Computed values

Compound; Space group; System; Theory; Surface energy γ [J/m^2]
LaAg5F8; I-4m2; (112) surface; DFT-r2SCAN; 0.4
MnIr3Al4; Pmmm; (112) surface; DFT-r2SCAN; 1.7
Ba3In2(PO4)4; P21/c; (102) surface; DFT-r2SCAN; 0.9
Ba15SrCu32O32; I-4m2; (101) surface; DFT-r2SCAN; 0.8
LaIrIn2; Cmcm; (010) surface; DFT-r2SCAN; 0.9
Hf3Cu4Si4; Immm; (015) surface; DFT-r2SCAN; 1.8
Ta5Nb2; I4/mmm; (107) surface; DFT-r2SCAN; 2.5
Zr2Sb2H; C2/m; (001) surface; r²SCAN+rVV10; 1.2
Er3CuAl3Si2; P-62m; (11-21) surface; DFT (LDA); 1.5
Heusler Ir2MnGa; -; (211) surface; DFT-r2SCAN; 2.2
CaCu4P2; P42/mnm; (221) surface; DFT-r2SCAN; 1.0
Nb4Au; R-3m; (01-12) surface; DFT-r2SCAN; 2.0